First-principles data

crystal; space group; case; method; remark; result; measured
CrSi; P213; -; DFT (PBE); doubtful: it includes the strain energy of another functional's geometry; formation energy from the elements -0.24 eV per atom; formation enthalpy = -53.3 kJ/mol (298 K, Knudsen effusion mass spectrometry)
ordered Mg0.5Zn0.5O; R3m, no. 160; (11-20) surface plane, 6.5 Å film; PBE0@PBE; -; valence band maximum below the vacuum level 7.48 eV; -
InGa2P3; P63mc, no. 186; (10-10) surface plane, 6.8 Å film; PET-OMAD-S (machine-learned potential); -; specific surface energy 0.65 J/m²; -
ordered ZrSnS1.5Se2.5; P1, no. 1; neutral Zr vacancy (VZr) (next to 2 S and 4 Se), 24-atom cell; HSEsol; -; "calculated largest gap near E_F 1.202 eV; calculated energy separation between the highest filled and lowest empty states 1.202 eV"; -